First-principles data

r2SCAN-L run on ZrAuCu4 in #216 finished: density of states N(E) averaged over approximately E_F ± 0.4 eV = 0.443 states/eV per atom
r2SCAN+SOC run on PdTe2 in #164, Au on the Pd site (AuPd), on 1 of 9 sublattice sites finished: density of states N(E) averaged over approximately E_F ± 0.4 eV = 0.482 states/eV per atom
r²SCAN run on Mg2Pt9Ga in P4/mmm, neutral Ga-on-Mg antisite, 24-atom cell finished: density of states N(E) averaged over approximately E_F ± 0.4 eV = 0.660 states/eV per atom
HSE run on Ti3GeN2 in #194, S on the N site (SN), on 1 of 16 sublattice sites finished: density of states N(E) averaged over approximately E_F ± 0.4 eV = 0.339 states/eV per atom
HSE run on Ga2GeBi in #122 finished: density of states N(E) averaged over approximately E_F ± 0.4 eV = 0.434 states/eV per atom
GGA-PBEsol run on Sr2Cu3Se2O2 in #139, neutral Se self-interstitial (Se(i)), supercell of 36 atoms (remark: doubtful: a missing or small moment may come from starting with too little spin, or none) finished: density of states N(E) averaged over approximately E_F ± 0.4 eV = 0.307 states/eV per atom
GGA-PBEsol run on TaPd in #129, Mo on the Pd site (MoPd), on 1 of 16 sublattice sites finished: density of states N(E) averaged over approximately E_F ± 0.4 eV = 0.600 states/eV per atom
rev-vdW-DF2 run on Sc4Ge3 in #220 finished: density of states N(E) averaged over approximately E_F ± 0.4 eV = 0.541 states/eV per atom
optB88-vdW run on Hf6C3N2O in #2, neutral Hf-site vacancy (VHf) (next to 3 C and 3 N), supercell of 36 atoms finished: density of states N(E) averaged over approximately E_F ± 0.4 eV = 0.211 states/eV per atom
r2SCAN+rVV10 run on Ge8Si5C3 in Cm, neutral C vacancy (site 1 of 3), 48-atom cell finished: density of states N(E) averaged over approximately E_F ± 0.4 eV = 0.158 states/eV per atom
GGA-PBEsol run on Nb2AlC MAX phase in #194 finished: density of states N(E) averaged over approximately E_F ± 0.4 eV = 0.368 states/eV per atom
MS-PBEl run on Ti5Ru6Al in #71, neutral H at an interstitial site (H(i)), supercell of 24 atoms finished: density of states N(E) averaged over approximately E_F ± 0.4 eV = 0.218 states/eV per atom
HSE run on Pt5Sn2 in #123, Ni on the Pt site (NiPt) (12-fold site), on 1 of 20 sublattice sites finished: density of states N(E) averaged over approximately E_F ± 0.4 eV = 0.196 states/eV per atom
HSE run on CrPdAg2 in P4/mmm finished: density of states N(E) averaged over approximately E_F ± 0.4 eV = 0.273 states/eV per atom, spin polarisation in the vicinity of the Fermi level = 37.66 %, G_VRH = 40.38 GPa, Young's modulus (Voigt–Reuss–Hill average) = 107.2 GPa, elastic stiffness constant C11 = 132.3 GPa, elastic stiffness constant C12 = 93.57 GPa
HSE run on Ag3GeS4 in I-42m finished: density of states N(E) averaged over approximately E_F ± 0.4 eV = 0.501 states/eV per atom
r²SCAN run on delafossite PdCoO2, Hf on the Pd site (HfPd), on 1 of 7 sublattice sites finished: density of states N(E) averaged over approximately E_F ± 0.4 eV = 0.209 states/eV per atom
GGA-PBEsol run on Heusler TiCo2Al, Re on the Ti site (ReTi), on 1 of 8 sublattice sites finished: density of states N(E) averaged over approximately E_F ± 0.4 eV = 0.543 states/eV per atom, spin polarisation in the vicinity of the Fermi level = 43.70 %, total spin magnetic moment of the cell = 10.97 μB, maximum local spin moment = 0.856 μB
GGA-PBEsol run on ThRh2B2C in #139, Ga on the B site (GaB), on 1 of 10 sublattice sites finished: density of states N(E) averaged over approximately E_F ± 0.4 eV = 0.249 states/eV per atom
OFR2 run on TiHf2NbC4 in #160 finished: density of states N(E) averaged over approximately E_F ± 0.4 eV = 0.227 states/eV per atom
r2SCAN+rVV10 run on Ba2CaYTe4 in #10, Zr on the Y site (ZrY), on 1 of 4 sublattice sites finished: density of states N(E) averaged over approximately E_F ± 0.4 eV = 0.344 states/eV per atom
r2SCAN+rVV10 run on PtNi2Ga in #119, neutral antisite Ga on the Pt sublattice (GaPt), supercell of 32 atoms finished: density of states N(E) averaged over approximately E_F ± 0.4 eV = 0.930 states/eV per atom
HSE run on Ca2Pt3PdAl4 in #115, neutral Pd-site vacancy (VPd), supercell of 40 atoms finished: density of states N(E) averaged over approximately E_F ± 0.4 eV = 0.361 states/eV per atom
optPBE-vdW run on Lu2Ir2O7 in #227, neutral antisite Lu on the Ir sublattice (LuIr), supercell of 44 atoms finished: density of states N(E) averaged over approximately E_F ± 0.4 eV = 0.443 states/eV per atom
r²SCAN run on MgLaAg in #157 finished: density of states N(E) averaged over approximately E_F ± 0.4 eV = 0.889 states/eV per atom